DFT-r2SCAN gives an O atom (bonded to 2 In and 2 Zn; 3.58 Å from the defect) at interstitial H (charge -1; as a hydroxyl; nearest metals Zn at 2.5 Å, In at 2.6 Å, Zn at 2.6 Å, In at 3.0 Å and Zn at 3.0 Å) in reduced-density amorphous InGaZnO4 (ρ = 4.75 g cm⁻³) (remark: such values missed their lab check; a learned potential made the glass; it may ionize in a larger cell; metals trap two of the electrons, and in HSE06 such forms are almost never as stable as charge +1) a ¹⁷O quadrupolar coupling constant C_Q of 3.06 MHz and a ηQ of 0.41.

HSE06 on r2SCAN geometries gives an O atom (bonded to 1 Ga and 2 Zn at 1.81 to 1.88 Å) in amorphous In-Ga-Zn-O (In:Ga:Zn = 1:3:2) (defect-free, melt-quenched sample 4) (remark: such values missed their lab check; a learned potential made the glass) a ¹⁷O quadrupolar coupling constant C_Q of 5.17 MHz.